{"compound": "CuAu-ordered InAlAs2", "space_group": "P-4m2", "system": "(001) surface", "method": "r2SCAN+rVV10", "surface formation energy [J/m²]": 1.02}
{"compound": "GaPtTi2", "space_group": "#139", "system": "(112) surface plane", "method": "r2SCAN", "surface formation energy [J/m²]": 1.72}
{"compound": "ilmenite-type manganese metastannate", "system": "(0001) surface plane", "method": "r2SCAN+U", "surface formation energy [J/m²]": 0.75}
{"compound": "PaCl5", "space_group": "C2/c", "system": "(111) surface", "method": "r2SCAN+rVV10", "remark": "perhaps lowered by a distortion", "surface formation energy [J/m²]": 0.14}
{"compound": "CuHf2Si2", "space_group": "#127", "system": "(100) surface plane", "method": "r2SCAN", "surface formation energy [J/m²]": 1.77}
{"compound": "NiCo2Ge2", "space_group": "#51", "system": "(001) surface plane", "method": "r2SCAN", "surface formation energy [J/m²]": 1.65}
{"compound": "ZrMgLi2O4", "space_group": "#119", "system": "(101) surface plane", "method": "r2SCAN", "surface formation energy [J/m²]": 1.13}
{"compound": "Y3Rh", "space_group": "Pnma", "system": "(031) surface", "method": "r2SCAN", "surface formation energy [J/m²]": 1.04}
{"compound": "cation-ordered wurtzite WZn3N4", "system": "(010) surface plane", "method": "r2SCAN+rVV10", "surface formation energy [J/m²]": 1.20}
{"compound": "Hg3MgLi4", "space_group": "#71", "system": "(014) surface plane", "method": "r2SCAN", "surface formation energy [J/m²]": 0.67}
{"compound": "SnZrO4", "space_group": "#13", "system": "(11-1) surface plane", "method": "r2SCAN", "surface formation energy [J/m²]": 1.35}
{"compound": "PbCaLi", "space_group": "#187", "system": "(10-11) surface plane", "method": "r2SCAN", "surface formation energy [J/m²]": 0.72}